First-principles data

1. isolated slab with 12 metal-atom layers built from bulk P21/c Hf0.5Zr0.5O2 in the (011) orientation, Hf and Zr alternating from plane to plane, clean and uncapped: one-shot HSE06 on r²SCAN+rVV10 orbitals and geometries (remark: not checked against measurements; the k-mesh can miss a band edge) electron affinity (EA) based on the bulk conduction band edge, averaged over the top and bottom surfaces 1.60 eV
2. 6-cation-layer unsupported (001) slab of anatase TiO2 (space group I41/amd), 2×2 cell, with 1 × (3 O replaced by 2 N) on each face per 57 Å² cell: one-shot HSE06 on r²SCAN+rVV10 orbitals and geometries (remark: not checked against measurements; one-shot gaps come out too wide in this compound; the k-mesh can miss a band edge) electron affinity (EA) based on the bulk conduction band edge, averaged over the top and bottom surfaces 3.92 eV
3. polar o-phase (Pca21) ZrO2 (010) film with 6 layers of metal ions and vacuum on both sides, polar axis [001], 1 added O (peroxo) per side per 27 Å² cell: HSE06 on r²SCAN+rVV10 geometries (remark: not checked against measurements; the k-mesh can miss a band edge) electron affinity (EA) based on the bulk conduction band edge, averaged over the top and bottom surfaces 2.94 eV
4. isolated slab with 5 metal-atom layers built from bulk P21/c HfO2 in the (-111) orientation, 44 Å² surface cell, 2 × (one O swapped for 2 F) on each of the top and bottom faces: one-shot HSE06 on r²SCAN+rVV10 orbitals and geometries (remark: not checked against measurements; the k-mesh can miss a band edge) electron affinity (EA) based on the bulk conduction band edge, averaged over the top and bottom surfaces 3.30 eV
5. a free-standing (110) film of 7 cation layers cut from cubic (fluorite, Fm-3m) CeO2, bare: one-shot HSE06 on r²SCAN+rVV10 orbitals and geometries (remark: not checked against measurements; one-shot gaps come out too wide in this compound; the k-mesh can miss a band edge) electron affinity (EA) based on the bulk conduction band edge, averaged over the top and bottom surfaces 1.60 eV
6. freestanding 6-cation-layer (-201) slab cleaved from bulk C2/m β-Ga2O3, Miller indices referred to a 12.2 × 3.0 × 5.8 Å cell, 2×1 surface cell, 1 H2O adsorbed per 45 Å² cell on each surface: r²SCAN+rVV10 (remark: not checked against measurements; sensitive to the arrangement of H; the k-mesh can miss a band edge) electron affinity (EA) based on the bulk conduction band edge, averaged over the top and bottom surfaces 4.84 eV
7. free-standing (0001) film of 4 cation layers cut from hexagonal (P-3m1) La2O3, lattice allowed to relax in the film plane, areas evaluated as cut, nothing adsorbed, axes of the 3.9 × 3.9 × 6.1 Å cell: HSE06 on r²SCAN+rVV10 geometries (remark: not checked against measurements; the k-mesh can miss a band edge) electron affinity (EA) based on the bulk conduction band edge, averaged over the top and bottom surfaces 1.04 eV
8. a free-standing (11-20) film of 10 cation layers cut from wurtzite (P63mc) GaN, with 1 HCl taken up on each face per 29 Å² cell: r²SCAN+rVV10 (remark: not checked against measurements; sensitive to the arrangement of H; the k-mesh can miss a band edge) electron affinity (EA) based on the bulk conduction band edge, averaged over the top and bottom surfaces 4.91 eV
9. freestanding Al2O3 thin film with (001) surfaces and 6 cation layers derived from the bulk θ structure (C2/m), indexed on a 11.8 × 2.9 × 5.6 Å cell, 2×1 cell, with 1 × (O added as a peroxide) on each face per 34 Å² cell: one-shot HSE06 on r²SCAN+rVV10 orbitals and geometries (remark: not checked against measurements; the k-mesh can miss a band edge) electron affinity (EA) based on the bulk conduction band edge, averaged over the top and bottom surfaces 1.87 eV
10. free-standing (110) film of 3 cation layers cut from zinc blende (F-43m) ZnO, indexed with a = 4.5 Å, b = 4.5 Å, c = 4.5 Å, no adsorbates: r²SCAN+rVV10 (remark: not checked against measurements; the k-mesh can miss a band edge) electron affinity (EA) based on the bulk conduction band edge, averaged over the top and bottom surfaces 4.89 eV